Simulation summary

the transition state in the aqueous oxidation of the Ge-Si bond of GeH3-SiH3 (a cluster model of SiGe) by ClO⁻, 3 further explicit waters, etchant at 1 mol/L, one-step oxidation; at this point: Ge-O forms, Si-O forms, Ge-Si breaks and O-Cl breaks
functional: ωB97M-V/SMD//B3LYP-D4
Wiberg bond order between the central Ge and the leaving Si: 0.78
IAO-derived charge of the germanium center: 0.15 e
charge of the departing Si atom in the intrinsic atomic orbital basis: 0.64 e
Wiberg index for the partially formed Ge-O bond: 0.11

first transition state in aqueous cleavage of the Ge-Si bond of Ge(OH)3-SiH3 (cluster model of SiGe) by HF2⁻ with NH4⁺, 3 further explicit waters, etchant at 1 mol/L, its parts already together, associative path; at this point: Ge-F forms
functional: ωB97M-V/SMD//B3LYP-D4
Wiberg bond order between the central Ge and the leaving Si: 0.91
IAO-derived charge of the germanium center: 1.31 e
charge of the departing Si atom in the intrinsic atomic orbital basis: 0.45 e
Wiberg index for the partially formed Ge-F bond: 0.18

third transition state in the aqueous oxidation of the Ge-Si bond of Ge(OSiH3)(SiH3)2-SiH3 (a cluster model of SiGe under its native oxide) by H2O2, 3 further explicit waters, etchant at 1 mol/L, multistep oxidation; at this point: Ge-O forms, O-O breaks and 2 H transfers
functional: ωB97M-V/SMD//B3LYP-D4
Wiberg bond order between the central Ge and the leaving Si: 0.19

TS-1 of the aqueous oxidation of the Ge–Si bond of GeH(SiH3)2–SiH3 (cluster representing SiGe) by ClO⁻, 3 further explicit waters, etchant at 1 mol/L, multistep oxidation; at this point: Si-O forms
functional: ωB97M-V/SMD//B3LYP-D4
Wiberg bond order between the central Ge and the leaving Si: 0.96
IAO-derived charge of the germanium center: -0.13 e
charge of the departing Si atom in the intrinsic atomic orbital basis: 0.49 e